Simulation summary

Task: estimate the r2SCAN on r2SCAN+rVV10 geometries result for a free-standing HfO2 slab (parent phase: monoclinic P21/c, orientation: (-111), cation layers: 3) (H2O coverage of 4 per 44 Å² on each side) (remark: the same calculation in r2SCAN+rVV10 missed its lab check).
Answer: surface energy (mean of both faces, relative to the crystal and free H2O at 0 K) -0.42 J/m2 and energy change from the bare film (per H2O taken up, negative if favorable) -1.148 eV

Q: What does HSE06 on r2SCAN geometries give for an In atom (neighbours O at 2.07, 2.07, 2.10, 2.13 and 2.30 Å; nearest metal Zn at 2.82 Å; 2.6 Å from the defect) at an O vacancy holding one H (charge 0; as H on metal; the missing O was bonded to 2 In, 1 Ga and 1 Zn; nearest metals Zn at 2.0 Å, Ga at 2.2 Å, In at 2.6 Å, In at 2.9 Å and Ga at 3.2 Å) in low-density a-InGaZnO4 (ρ = 4.75 g/cm³) (remark: a learned potential made the glass; this form is never the stable one in HSE06)?
A: The net s spin on the atom (in its PAW sphere) is 0.011 electrons, the net p spin on the atom (in its PAW sphere) is 0.006 electrons and the net d spin on the atom (in its PAW sphere) is 0.000 electrons.

Task: estimate the RPBE//rev-vdW-DF2 result for Al(CH3)3 adsorbed on Al-precovered Ru(0001) with 13.8 Al atoms per nm² (lateral cell area: 1.02 nm²) (remark: the same calculation in rev-vdW-DF2 missed its lab check on clean surfaces; an adsorbed state may be short-lived; it binds differently on the clean surface).
Answer: change in adsorption energy from the clean surface (positive if weaker) 0.53 eV

Q: What does transition-state theory on optB88-vdW//r2SCAN+rVV10 give for PCl3 adsorbed on dried amorphous SiO2 with 1.4 × 10¹⁴ free OH/cm² and strained, exposed surface Si (slab cell with a surface area of 1.45 nm²) (remark: not checked against measurements; one patch of a glass that a learned potential made; the slab has a lower form)?
A: The Arrhenius activation energy of molecular desorption (250 °C) is 0.65 eV, the log10 of the rate constant of molecular desorption in s⁻¹ (150 °C) is 8.3, the log10 of the rate constant of molecular desorption in s⁻¹ (250 °C) is 9.8, the log10 of the rate constant of molecular desorption in s⁻¹ (350 °C) is 10.8 and the log10 of the rate constant of molecular desorption in s⁻¹ (450 °C) is 11.5.